Computed values

## clean (110) surface of molybdenum, surface Mo atom (bonded to 10 Mo, and to Mo and Cl of the adsorbate; 0.1 Å above the adsorbate-free surface's top heavy atom; one of 2 alike) beside reacted MoOCl4 (split into ClMoO (on Mo) and 3 × Cl (on Mo)), surface concentration Γ = 0.89 nm⁻²
r2SCAN on r2SCAN+rVV10 geometries results
remark: other products may be lower
Bader charge of Mo (ground state): 0.20 e
Bader charge of Mo (with the core hole, counting its charge): -0.26 e

## α-cristobalite SiO2(101) slab with single (Q3) silanols at a coverage of 4.9 nm⁻², Mo atom (in ClH3MoO3; bonded to 3 O and Cl, and to 2 O of the surface) of the adsorbed product of the step O-MoCl2(OH)2* + H2O → O-MoCl(OH)3* + HCl (earlier: MoCl5 binds at O-H and loses Cl as HCl, then H2O replaces the grafted group's Cl with OH, releasing HCl (twice)), surface concentration Γ = 0.61 nm⁻²
r2SCAN on r2SCAN+rVV10 geometries results
remark: the product may have lower forms
Bader charge of Mo (ground state): 2.55 e
Bader charge of Mo (with the core hole, counting its charge): 2.31 e
local spin moment of Mo (ground state): 0.85 μB
local spin moment of Mo (with the core hole): 0.74 μB
adsorbate's gain of Bader electrons with the core hole (which overstates the charge transfer): 0.37

## monoclinic HfO2(010) between Mo(110) electrodes, Mo atom (bonded to 9 Mo at 2.57 to 3.19 Å and 1 Hf at 3.32 Å; in the electrode's outer plane) in a stack
DFT (r2SCAN) results
remark: one small model of the interface
Bader charge of Mo (ground state): 0.02 e

## 2H-molybdenum disulfide (space group P6_3/mmc, #194), C–vacancy defect pair (C_{S}–V_{S}), 2H polytype, at the measured lattice, charge 0, atom: Mo with 1 C at 1.96 Å and 4 S at 2.38 Å, 2.0 Å from the defect
DFT (r2SCAN) results
Bader charge of Mo (ground state): 1.30 e
change in the Bader charge of Mo (from the perfect crystal): 0.04 e

## one Mo atom on free-standing monolayer 1H-MoS2 with one Mo vacancy, in its adsorbed configuration
r2SCAN+rVV10 results
Bader charge of Mo: 1.33 e
Hirshfeld moment of Mo: 0.00 μB
net spin moment: 0 μB
shortest Mo-S distance: 2.40 Å
shortest Mo-Mo distance: 3.17 Å